Simulation summary

Formula, Symmetry, Case, Method, Remark, Result
niobium molybdenum chromium oxide NbMo2CrO6, "R3, no. 146", with the lattice vectors of VMo2CrO6, r²SCAN, doubtful, average nearest-neighbor distance 1.963 angstrom; avg. NN distance at the Nb site (6 neighbors) 2.091 angstrom
ScTlSSe, P-6m2, -, GGA-PBEsol, -, C13 33.91 GPa; C33 104.4 GPa; C44 29.66 GPa; ν (Hill average) 0.263; polycrystalline longitudinal sound velocity 3.823 km/s; transverse wave speed c_T in a polycrystalline solid 2.167 km/s
CaNiCuSi, P-6m2, -, PET-OMat-S (machine-learned potential), -, bulk modulus B 74 GPa
barium copper oxide BaCu3O4, "Cmmm, no. 65", "+4.5% uniaxial deformation along [001], cell otherwise fixed", sX-LDA, doubtful, highest spin magnetic moment among all atomic sites 0.779 μB